Simulation summary

Calculations on Ba5 Cu2 Ga1 (space group #140) with r2SCAN yield a μ_0M of 0.004 T and a spin polarisation at the Fermi level of 8 %. With r²SCAN+U, we obtain for CeNiNpO6 (space group P-31c) a μ_0M of 0.097 T.